DFT results

| compound | space group | system | theory | remark | result |
|---|---|---|---|---|---|
| SmCsGeS₄ | P2₁2₁2₁, orthorhombic | (001) surface plane | RPBE | relaxed again to a volume 10% larger than its try's | DFT (RPBE) adsorption energy for H* 1.31 eV |
| Nb₄SiTe₄ | Pbam, orthorhombic | (210) surface plane | RPBE | - | DFT (RPBE) adsorption energy for H* 0.85 eV; DFT (RPBE) adsorption energy for N* 1.49 eV; RPBE adsorption energy of H relative to that of N -0.64 eV |